DFT results

At the HSE06 level, GaAl₃NPAs₂ in Cm shows a Ga₄NPAs₂–Al₄NPAs₂ mixing energy (I4̄2m endmembers as reference) of -1.715 meV/atom.